DFT results

According to DD-r²SCAN, the (Au_Si–Ge_Si) defect complex in elemental silicon (spin state with total moment 3 μB for defect charge 0 and 2 μB for defect charge -1, metastable form of the defect at charge -1) (remark: the spin is unsure; the pair isn't bound at some charges; such barriers missed their lab check, and real ones can be far lower) has an activation barrier for capture of an electron at charge 0, Marcus model of 0.10 eV and a Marcus barrier height for hole trapping at the defect with charge -1 of 0.63 eV.

At the HISS level, the (Ca_Ga–V_Ga) defect complex in β-gallia (on Ga bonded to 4 O at 1.84 Å on average and Ga bonded to 6 O at 2.00 Å on average, magnetization 2 μB per cell at charge 0 and 1 μB per cell at charge -1) (remark: the same atoms are lower as another defect; the host also self-traps holes; such barriers missed their lab check, and real ones can be far lower) shows a Marcus barrier height for hole trapping at the defect with charge -1 of 0.16 eV.